Calculated properties

1. CePtZn(110) (Pnma): DFT-r2SCAN work function Φ 3.2 eV
2. Ba₃IrN₃(10-10) (P6₃/m): r2SCAN+rVV10 work function Φ 2.3 eV
3. ScNi₂Si₂(103) (I4/mmm), spin polarisation off: DFT-r2SCAN work function Φ 4.4 eV
4. ScZr₂Ga₂(201) (P4/mbm): DFT-r2SCAN work function Φ 4.2 eV
5. Zr₂Ge(111) (I4/mcm): DFT-r2SCAN work function Φ 3.7 eV
6. Tl₂Ir₂O₇ pyrochlore(110): DFT-r2SCAN work function Φ 5.3 eV
7. Pd5HgZn2 (I4/mmm), (116) surface: r2SCAN+rVV10 work function Φ 4.7 eV
8. Ti₂MoZn(110) (P4/mmm): r2SCAN+rVV10 work function Φ 4.6 eV
9. GaTi₈N₄(100) (I4/m): DFT-r2SCAN work function Φ 3.7 eV
10. YCu4Si2 (Cmmm), (130) surface: DFT-r2SCAN work function Φ 4.1 eV
11. SrSn₄(010) (Cmcm): DFT-r2SCAN work function Φ 4.1 eV
12. A15 Zr₃Au(111): DFT-r2SCAN work function Φ 3.4 eV
13. Au2HfIn (Fm-3m), (331) surface: DFT-r2SCAN work function Φ 4.6 eV
14. Co3GaGe2 (P6/mmm), (11-21) surface: DFT-r2SCAN work function Φ 4.7 eV
15. TiRhSi(110) (Pnma): DFT-r2SCAN work function Φ 4.2 eV
16. ThSi2 (P6/mmm), (21-30) surface: DFT-r2SCAN work function Φ 3.9 eV